Calculated properties

[vdW-DF-cx] S2Se3TeTi3 (Cm, no. 8) (remark: doubtful: it includes the strain energy of another functional's geometry): energy of mixing from Ti3S5Te and Ti3Se5Te in the P31m structure = -4.032 meV/atom